First-principles data

[r2SCAN] monoclinic Ac5O10Te2I3 (C2/m, no. 12): minimum Te–O interatomic distance = 1.86 Å, minimum Ac–O interatomic distance = 2.45 Å, minimum Ac–I interatomic distance = 3.54 Å